Simulation summary

Formula  System  Theory  Remark  Result
surface reaction Co(TMEDA)Cl₂(ads) + Al(CH₃)₂(ads) → Co(TMEDA)Cl(ads) + Al(CH₃)₂Cl(ads) on CoAl(110) with Al/Co termination  tmeda: tetramethylethylenediamine  rev-vdW-DF2  this method puts whole depositions too far uphill  reaction energy (each species adsorbed separately) -0.77 eV
the reaction Pt(CH3)(Cp)* → Pt(CH3)* + (Cp)* on Si-terminated PtSi(011) (axes b < a < c)  -  optB88-vdW//rev-vdW-DF2  this method puts whole depositions too far uphill; the surface itself rearranges  reaction energy (each species adsorbed separately) -0.23 eV
H-terminated Si(001)-(2×1)  reaction H* + H* → H2(g) (recombinative desorption) with one atom from each of two neighbouring top atoms that aren't dimerised (SiH-H and GeH-H), surface cell area 2.36 nm²  ωB97M-V//r2SCAN+rVV10 with a CCSD(T) cluster correction  not checked against measurements  reaction energy (to the separated products) 0.12 eV; reaction energy (to the adsorbed products, before desorption) 0.06 eV; desorption energy of the gaseous product 0.05 eV
reaction of adsorbed EtCp with adsorbed O to form cyclo[C(CHCH₃)CHCHCHCH]* and OH* on the Ru(0001) surface  -  rev-vdW-DF2  not checked against measurements  reaction energy (each species adsorbed separately) 0.10 eV
reaction Ti(N(CH3)2)(Cp)* → Ti(Cp)* + N(CH3)2* on Al-terminated Al3Ti(110)  -  rev-vdW-DF2  this method puts whole depositions too far uphill  reaction energy (each species adsorbed separately) -0.03 eV
reaction Mo((CH3)3CN)(NH2)* → Mo((CH3)3CN)(NH)* + H* on Mo/N-terminated β-Mo2N(001)  -  r2SCAN+rVV10//rev-vdW-DF2  this method puts whole depositions too far uphill; the program warned about an electronic state  reaction energy (each species adsorbed separately) 0.02 eV
HF* → F* + H* on O-precovered Mo(110) (10.7 O/nm²)  1.12 nm² surface supercell  optB88-vdW//rev-vdW-DF2  not checked against measurements; the layer rearranges into a lower form than its reference; the layer has a lower arrangement that the search missed  reaction energy (each species adsorbed separately) -1.17 eV
the reaction RuO3(OH)* → RuO4* + H* on Ru/Si-terminated CsCl-type RuSi(110)  -  RPBE//rev-vdW-DF2  this method puts whole depositions too far uphill  reaction energy (each species adsorbed separately) 0.57 eV
amorphous HfO₂ surface with an OH density of 6.7 nm⁻²  reaction [C4H10N]* + Hf(NMe2)4 → NMe2* + [C4H10N]Hf(NMe2)3 (Hf(NMe2)4 = tetrakis(dimethylamido)hafnium) at a full inhibitor layer of butylamine (bound by BuNH2 + OH* → C4H10N* + H2O; 4.2 per nm²), less one molecule per cell,, 1.19 nm² surface unit cell  r2SCAN+rVV10  not checked against measurements; in the adsorbed product the ligand only bridges to the surface; one patch of a glass that a learned potential made  reaction energy (from the separated reactants to the adsorbed products) -0.61 eV
reaction AlH(CH₃)₂* + RhF₆* → AlH(CH₃)₂F* + RhF₅* on the Al/Rh-terminated RhAl(110) surface  -  RPBE//rev-vdW-DF2  this method puts whole depositions too far uphill; a bond is so stretched that an adsorbate may be little more than its pieces; a pose with a barely broken bond is lower  reaction energy (each species adsorbed separately) -3.67 eV
surface reaction OCHNCHO_ads → CHNCHO_ads + O_ads on single-crystal Cu(111)  -  RPBE//rev-vdW-DF2  not checked against measurements  reaction energy (each species adsorbed separately) 2.20 eV
otherwise H-covered Ge(110)  reaction Cl* + H* → HCl(g) (recombinative desorption) at two bonded surface atoms (Ge-Cl and Sn-H), 1.36 nm² cell  r2SCAN+rVV10  not checked against measurements  reaction energy (to the separated products) 1.67 eV; reaction energy (to the adsorbed products, before desorption) 1.43 eV; desorption energy of the gaseous product 0.24 eV
fluorinated bixbyite In₂O₃(111) at a bridging F coverage of 3.4 nm⁻²  etch step *InF + HCl(g) → *InF-Cl + H (on 1 O) (HCl splitting its H-Cl bond), at a site with one In that starts bonded to O at 2.15, O at 2.16, O at 2.20, O at 2.25, O at 2.27 and F at 2.28 Å, 1.78 nm² cell  RPBE//r2SCAN+rVV10  not checked against measurements; other bonds change too; the product isn't quite the equation's  reaction energy (from the separated reactants to the product) -0.65 eV
the reaction CH2CHCHO* → CH2CHCO* + H* on Rh(111)  -  RPBE//rev-vdW-DF2  not checked against measurements  reaction energy (each species adsorbed separately) -0.26 eV
hydroxylated MgO(111) with 13.1 μ-OH per nm²  reaction O-H* + O-Mg(C5H5)* → (O)2Mg* + CpH (later ligand exchange; following O-H* + MgCp2 → O-Mg(C5H5)* + CpH; the grafted Mg is bonded to one O and two OH of the surface), surface cell area 0.91 nm²  ωB97M-V//r2SCAN+rVV10  not checked against measurements  reaction energy (to the separated products) 2.68 eV
acac* + H₂O* → Hacac* + OH* on Ir(211)  Hacac: acetylacetone (enol), acac: acetylacetonate  RPBE//rev-vdW-DF2  not checked against measurements  reaction energy (each species adsorbed separately) 0.02 eV
pristine TiN(100)  reaction [C4H9S]* + MoO2Br2 → Br* + [C4H9S]MoO2Br* at a full inhibitor layer of butanethiol (bound by BuSH → C4H9S* + ½ H2; 5.6 per nm²), less one molecule per cell,, 1.78 nm² surface unit cell  optB88-vdW//r2SCAN+rVV10  not checked against measurements; in the adsorbed product the ligand only bridges to the surface; other bonds change too; the reference layer relaxed to a lower form  reaction energy (from the separated reactants to the adsorbed products) -1.73 eV
amorphous SiO2 with 4.1 OH per nm²  reaction O-[C3H9Si]* + Hf(OiPr)4 → O-Hf(OiPr)3* + [C3H9Si]OiPr (Hf(OiPr)4 = tetraisopropoxohafnium) at a full inhibitor layer of (dimethylamino)trimethylsilane (bound by SiMe3(NMe2) + H* → SiC3H9* + C2H7N; 2.8 per nm²), less one molecule per cell,, 1.45 nm² cell  rev-vdW-DF2//r2SCAN+rVV10  not checked against measurements; one patch of a glass that a learned potential made; the slab has a lower form  reaction energy (from the separated reactants to the adsorbed products) -0.42 eV; reaction energy (from the separated reactants to the separated products) -0.50 eV
pristine Cu₂O(111) surface  ligand transfer O* + SF4 → O-SF3* + F*, which hands F to a top Cu atom (originally bonded to 1 O), surface unit cell of 1.24 nm²  r2SCAN+rVV10  not checked against measurements; its electronic state is in doubt; other bonds change too  reaction energy (from the separated reactants to the product) -2.32 eV
clean α-Al₂O₃(0001)  etch step CCl4(g) → CCl3 (near the surface, with no covalent bond to it) + Cl (on 1 Al), where the CCl3 is held as a cation (CCl4 breaking its C-Cl bond), surface unit cell of 1.37 nm²  HSE06-D3(BJ)//r2SCAN+rVV10  not checked against measurements; the product is barely a minimum  reaction energy (from the separated reactants to the product) -0.40 eV
the reaction SiBr3I* → SiBr2I* + Br* on Si-terminated TiSi(210) (axes b < c < a)  -  RPBE//rev-vdW-DF2  not checked against measurements  reaction energy (each species adsorbed separately) -1.51 eV
bare W(110) surface  reaction Hf(OiPr)4 → Hf(OiPr)3* + OiPr* (Hf(OiPr)4 = tetraisopropoxohafnium) at a full inhibitor layer of bis(dimethylamino)dimethylsilane (bound by SiMe2(NMe2)2 → SiC4H12N* + C2H6N*; 1.3 per nm²), 1.48 nm² surface unit cell  r2SCAN+rVV10  not checked against measurements; the inhibitors move aside, over an unknown barrier  reaction energy (from the separated reactants to the adsorbed products) 0.05 eV
the reaction AlH(CH3)2I* + ScI2* → AlH(CH3)I* + Sc(CH3)I2* on Al/Sc-terminated Al3Sc(111)  -  rev-vdW-DF2  this method puts whole depositions too far uphill  reaction energy (each species adsorbed separately) -0.27 eV
the reaction Hdmap* → dmap* + H* on Ni/Si-terminated NiSi(010) (axes b < a < c)  Hdmap: 1-dimethylamino-2-propanol, dmap: 1-dimethylamino-2-propoxide  r2SCAN+rVV10//rev-vdW-DF2  not checked against measurements  reaction energy (each species adsorbed separately) -1.50 eV